## wurtzite GaN [P63mc], Ga on N's site, charge +3, spin 1/2, about Cs symmetry
hybrid DFT (HSE06) results
remark: this charge is never the stable one
net spin on all the Ga atoms: 0.65 electrons
net spin on all the N atoms: 0.35 electrons

## beta-Ga2O3, complex of a vacancy on the oxygen sublattice and nitrogen on the oxygen site (V_O–N_O), charge 0, spin 1/2, on the O site with 3 Ga at a mean 1.91 Å and the O site with 4 Ga at a mean 2.01 Å, about Cs symmetry
DD-PBE0 on HSE06 geometries results
remark: this charge is never the stable one
net spin on all the Ga atoms: 0.64 electrons
net spin on all the N atoms: 0.03 electrons
net spin on all the O atoms: 0.33 electrons

## InGaZnO4 [P2/m], Zn on In's site, Ga and Zn ordered in rows, charge +1, spin 1, on the In site with 6 O at a mean 2.19 Å, about Cs symmetry
PBEsol on HSE06 geometries results
net spin on all the Ga atoms: -0.01 electrons
net spin on all the In atoms: -0.01 electrons
net spin on all the O atoms: 1.73 electrons
net spin on all the Zn atoms: 0.30 electrons